Calculated properties

- monoclinic zirconia (P21/c), Nb atom occupying a Zr lattice site paired with a Cl atom occupying an O lattice site (NbZr–ClO), lowest-energy configuration for each charge state: r2SCAN (remark: not checked against measurements) charge-state -1 relaxation volume, Fermi level pinned to the valence band edge 5.3 Å3, trace of the relaxation volume tensor for q = -1, E_F at the CBM 5.2 Å3
- polar orthorhombic (Pca21) ZrO2 with Ce on 12.5% of the cation sites, (111) film at 0% biaxial strain, one quasi-random Zr28Ce4O64 cell, uniform polarization reversal with oxygen crossing the cation planes, through Pbcm: HSE06 on r2SCAN+rVV10 geometries calculated energy band gap (at the transition state) 3.84 eV
- alpha-quartz SiO2 (P3221), B on Si's site next to Zr on Si's site, in its lowest form at each charge: HSE06 (remark: the supercell may bias an open shell's anisotropy; not checked against measurements) change in defect formation energy at -1.5% volumetric strain under hydrostatic deformation, charge state 0 22 meV, change in defect formation energy at +1.5% volumetric strain under hydrostatic deformation, charge state 0 -21 meV, E_form(ε_biax = -2%) − E_form(ε_biax = 0), (001) plane, q = 0 32 meV, formation energy at -1% strain under [100] uniaxial stress relative to the unstrained crystal, charge state 0, energetically most favourable orientation -48 meV, formation energy at +1% strain under [100] uniaxial stress relative to the unstrained crystal, charge state 0, energetically most favourable orientation -46 meV
- single Nb adatom on clean TiC(100): RPBE (remark: the same calculation in r2SCAN+rVV10 missed its lab check on metal adatoms) adsorption energy relative to the free atom (negative = bound) -4.209 eV
- a-In–Ga–Zn–O with cation ratio In:Ga:Zn = 5:1:6, O atom (bonded to 1 In and 3 Zn; 2.86 Å from the defect) at interstitial H (charge -1; as H on metal; nearest metals Zn at 1.7 Å, In at 1.9 Å, Zn at 2.2 Å, Zn at 3.3 Å and In at 3.5 Å): HSE06 on r2SCAN geometries (remark: such values missed their lab check; a learned potential made the glass; usually not the lowest form at this charge) ¹⁷O NMR quadrupolar coupling parameter C_Q -1.95 MHz
- aqueous [Au(C3H4N2)2]⁺, linear, singlet, ligand bound by 2 ring N, protonated at ring N ×2; ligand, in any protonation state: imidazole: ωB97M-V/SMD//B3LYP-D4 with no outer waters E(HOMO) -9.435 eV, lowest unoccupied MO energy (orbital may be spatially diffuse) 1.061 eV, ΔG_solv (implicit solvent) -196.9 kJ mol⁻¹, dipole moment μ about the centre of mass 2.74 D
- β-Si3N4(0001) with 6.0 × 10^14 cm⁻² NH2 and 6.0 × 10^14 cm⁻² NH, etch step (*N)2(*NH)Si(NH2) + HF(g) + NH3(g) → (*N)(*NH)SiF(NH2) + *NH + NH3(g) (HF breaking the Si-N back bond (to *N), with NH3 as the proton's relay), 1.50 nm² supercell: r2SCAN+rVV10 (remark: not checked against measurements; a better way to the gas may need less) E_des of the gaseous product 0.31 eV
- rutile TiO2 with 1 Sc for Ti and 1 interstitial Li in 16 formula units, lowest arrangement found, stress-free, space group P1: r2SCAN+rVV10 (remark: not checked against measurements; the rutile cell can't hold a distortion that may lower it) normalized projection of the VBM onto O atoms 0.97, titanium character of the conduction-band-edge states 0.94, oxygen character of the conduction-band-edge states 0.05
- V_Ga near the interface of an Al2O3 layer on the As-terminated In0.5Ga0.5As(001) surface, in In0.5Ga0.5As, 5.4 Å off interface 2, lower face (001) of In0.5Ga0.5As terminated by As against Al2O3, bonded to 4 As: TASK (remark: one site in one model; a metastable level in HSE06; the defect moves or rebonds away from this site; includes a wider rearrangement of the stack; the same calculation in HSE06 missed its lab check) defect transition level (0/-1) above E_V of In0.5Ga0.5As 0.11 eV
- reaction H2* + F* → HF* + H* on Al/Ru-terminated RuAl(110): rev-vdW-DF2 (remark: not checked against measurements) reaction energy at infinite separation of the adsorbed species 0.74 eV
- ligand redistribution Sc(CH3)2Cl(g) + Al(CH3)3(g) → Sc(CH3)3(g) + Al(CH3)2Cl(g): collision-limit rate theory on CCSD(T)//ωB97X-D3(BJ) (remark: not checked against measurements; no saddle was found, and the real rate may be far lower; the pair may be trapped as a complex) upper bound on log10(k_∞/cm³ molecule⁻¹ s⁻¹) at 100 °C -18.0, upper bound on log10(k_∞/cm³ molecule⁻¹ s⁻¹) at 200 °C -15.9, upper bound on log10(k_∞/cm³ molecule⁻¹ s⁻¹) at 300 °C -14.6, upper bound on log10(k_∞/cm³ molecule⁻¹ s⁻¹) at 400 °C -13.7
- amorphous GaZnO_x (Ga/Zn = 5/1), O atom (bonded to 2 Ga and 1 Zn at 1.84 to 1.92 Å), undefected host, quenched structure no. 7: HSE06 on r2SCAN geometries (remark: such values missed their lab check; a learned potential made the glass) ¹⁷O NMR quadrupolar coupling parameter C_Q 6.67 MHz
- wurtzite gallium nitride (P63mc), Ru in an interstitial position (Ru_{i}), charge +1, spin 1/2, about Cs symmetry, nucleus: N with 4 Ga at 1.92 to 2.03 Å and 1 Ru at 2.50 Å, 2.5 Å from the atom with the most spin: PBEsol on HSE06 geometries (remark: this charge is never the stable one; the sign means little, as η is near 1) ¹⁴N nuclear quadrupole coupling constant -0.40 MHz
- *HCOOH → *HCOO + *H on (CH3)3CN*-precovered Mo(321), 3.0 (CH3)3CN* nm⁻², supercell area of 1.67 nm²: r2SCAN+rVV10//rev-vdW-DF2 (remark: not checked against measurements; the layer rearranges into a lower form than its reference; the layer rearranges into a higher form than its reference, and a lower one may exist; the layer has a lower arrangement that the search missed; the search may have missed a lower arrangement of the layer) reaction energy at infinite separation of the adsorbed species -1.76 eV
- a-In–Ga–Zn–O with cation ratio In:Ga:Zn = 5:1:3, O atom (of a hydroxyl; neighbours In at 2.12 Å (which has 5 O), In at 2.25 Å (6 O), In at 2.44 Å (6 O); H at 1.042 Å; 1.04 Å from the defect) at interstitial H (charge +1; as a hydroxyl; nearest metals In at 2.6 Å, In at 2.6 Å, In at 2.7 Å, In at 2.7 Å and In at 2.8 Å): r2SCAN with a full core hole (remark: such values missed their lab check; a learned potential made the glass) chemical shift of the O K absorption edge onset vs. the same atom with the defect absent 1.39 eV, defect-induced shift of the same atom's O K-edge absorption centroid 1.38 eV
- HBr/Ge(100) at a coverage of 4.7 HBr per nm² (starting from the clean p(2×2) buckled-dimer surface), recoil ejection of Br from the surface, Br knocked outward at 0° to the surface normal, no atom higher, 1 Br-Ge bond to the substrate, 1.28 nm² supercell at 0 K: r2SCAN (remark: Bader's method divides the host's own bonds unreliably) average QTAIM charge of the Ge atoms directly bonded to it before the impulse 0.65 e